First-principles data

Q: What does DFT-HSE06 give for dicesium hexachloroplutonate (Cs$_2$PuCl$_6$) in No. 164?
A: The calculated band gap is 2.70 eV.

Q: What does DFT-HSE06 give for C$_4$H$_{16}$N$_2$O$_8$S$_2$Zn in No. 12?
A: The calculated band gap is 6.83 eV.

Task: estimate the DFT-HSE06 result for manganese selenite (MnSeO$_3$) in No. 14.
Answer: calculated band gap 4.75 eV

Task: estimate the DFT-r2SCAN result for Ca$_2$In$_3$Sn in No. 25.
Answer: calculated band gap 0.00 eV

Task: estimate the DFT-HSE06 result for CaAgScTe3 in Cmcm.
Answer: calculated band gap 1.06 eV

Q: What does DFT-r2SCAN give for Cu$_2$TiAl in No. 194?
A: The calculated band gap is 0.00 eV.

Q: What does r²SCAN+rVV10 give for C$_{14}$H$_8$BrFe$_2$NO$_6$S$_2$ in No. 2?
A: The calculated band gap is 1.90 eV.

Task: estimate the DFT-HSE06 result for BaCeCl4 in C2/c.
Answer: calculated band gap 0.94 eV

Task: estimate the DFT-HSE06 result for Li$_2$RhNpO$_6$ in No. 14.
Answer: calculated band gap 1.19 eV

Task: estimate the r²SCAN+rVV10 result for Sr8ON3 in P63mc.
Answer: calculated band gap 0.00 eV

Task: estimate the r²SCAN+rVV10 result for Rb$_6$AuH$_2$Cl$_3$ in No. 12.
Answer: calculated band gap 3.18 eV

Task: estimate the DFT-HSE06 result for C$_{12}$H$_{12}$Br$_2$CuN$_2$O$_3$ in No. 2.
Answer: calculated band gap 3.78 eV

Q: What does DFT-r2SCAN give for Pt$_3$Zn$_2$Ga in No. 65?
A: The calculated band gap is 0.00 eV.

Task: estimate the DFT-HSE06 result for Cs$_2$SeCl$_4$ in No. 139.
Answer: calculated band gap 3.44 eV

Task: estimate the DFT-HSE06 result for LaAgAsF in No. 129.
Answer: calculated band gap 0.40 eV

Task: estimate the DFT-HSE06 result for NaV(SO$_4$)$_2$ in No. 148.
Answer: calculated band gap 3.41 eV